crystal; symmetry; theory; calculated energy gap [eV]
CsSrH₃; Pm3̄m; DD-r²SCANH with spin-orbit coupling; 5.29
SnF₃; R3̄; DFT-HSE06; 4.49